First-principles data

Task: estimate the r²SCAN result for FeB-type YCu.
Answer: calculated density 5.89 g/cc, signed distance to the hull of all other phases (positive above) -39 meV atom⁻¹, cohesive energy of the solid 4.25 eV per atom and electronic DOS g(E$_F$) 0.63 per eV per atom

Task: estimate the r²SCAN result for RbInMo$_6$Se$_6$ (space group P$\bar{6}$).
Answer: calculated density 6.25 g/cc, signed distance to the hull of all other phases (positive above) 3 meV atom⁻¹ and cohesive energy of the solid 4.41 eV per atom

Task: estimate the GGA-PBEsol result for Ba$_3$Pt$_8$Tl (space group R3m).
Answer: calculated density 15.09 g/cc, signed distance to the hull of all other phases (positive above) -13 meV atom⁻¹ and electronic DOS g(E$_F$) 0.30 per eV per atom

Q: What does r²SCAN give for Nb$_6$OsPd (space group Pm$\bar{3}$)?
A: The calculated density is 10.32 g/cc, the signed distance to the hull of all other phases (positive above) is 14 meV atom⁻¹, the cohesive energy of the solid is 6.59 eV per atom and the electronic DOS g(E$_F$) is 0.69 per eV per atom.